r2SCAN run on Hf-Nb-Au compound HfNb2Au6 (R-3m) finished: DOS at the Fermi level = 0.32 per eV per atom
r2SCAN run on Ca-Co compound Ca2Co7 (R-3m) finished: DOS at the Fermi level = 0.50 per eV per atom
r2SCAN run on ScNiSb (P63/mmc) finished: DOS at the Fermi level = 0.54 per eV per atom
r2SCAN run on Ba-Ni-Ga compound BaNi2Ga2 (P21/c) finished: DOS at the Fermi level = 0.50 per eV per atom